DFT results

Ag4GaInLi2 in P4/mmm, #123 by PBEsol → volume per atom 16.2 Å3/atom
AsBiO6Sr in P312, #149, -2.4% biaxial strain in the (0001) plane by HSE06 → cell parameter a 5.093 Å, cell length c 5.512 Å, mass per unit volume 6.269 g/cm^3, avg. NN distance rNN 1.933 Å, min. Sr–1NN distance 2.528 Å, distance from Sr to its farthest first-shell neighbor 2.528 Å
Ir9NbTi2 in P-3m1, #164 by PBEsol → ΔHf -0.71 eV atom⁻¹
CuMo2Ni in Pmm2, #25, on the lattice of Mo2IrNi by PBEsol → density of states within about 0.2 eV of the Fermi energy 0.848 states/eV per atom, average band velocity magnitude at EF 2.990 10⁵ m/s, direction-averaged Drude plasma frequency 4.546 eV, direction-averaged ρλ 10.21 10⁻¹⁶ Ω m²
MoS3TeZr in P3m1, #156 by rVV10 → density of states within about 0.2 eV of the Fermi energy 0.525 states/eV per atom, GH 18.04 GPa, Young's modulus (Voigt–Reuss–Hill average) 46.99 GPa, elastic stiffness coefficient c11 98.08 GPa, elastic stiffness coefficient c12 31.78 GPa, elastic stiffness coefficient c13 17.54 GPa
HfS2Se2Zr in Cm, #8, +3% uniaxial strain along [010] by optB88-vdW → strain energy per atom 7.761 meV per atom, uniaxial stress σ (positive in tension) 3.395 GPa
MgCd3S2Te2 in P3m1 by MACE-MPA-0 (machine-learned potential) → ΔHf -0.65 eV atom⁻¹
Hg3MgTe5Zn in R3m, #160, -1.2% uniaxial strain along [11-20] by MACE-MPA-0 (machine-learned potential) → volume per atom 35.0 Å3/atom
AlBr6La in Fm-3m, #225 by HSE06 → mass per unit volume 3.383 g/cm^3, avg. NN distance rNN 2.549 Å, cell parameter a 10.82 Å, d_avg (Br site to first-shell neighbours) 2.497 Å
AgMg4Sc in P4/mmm, #123 by PBEsol → incompressibility 49 GPa
LiMn2IO6 in R3 by PBEsol → incompressibility 86 GPa
hcp Ag in P63/mmc by PBEsol → phonon resistivity ρph perpendicular to c at T = 300 K 2.043 μΩ·cm, phonon resistivity ρph parallel to c at T = 300 K 1.896 μΩ·cm, total EPC strength λ 0.148, average distance an electron travels between collisions at 300 K 43.93 nm [experimental value: Ag (Fm-3m): resistivity = 1.59 μΩ cm (bulk), resistivity = 1.59 μΩ cm (DC), electron–phonon coupling constant = 0.13 (recommended thermodynamic lambda)]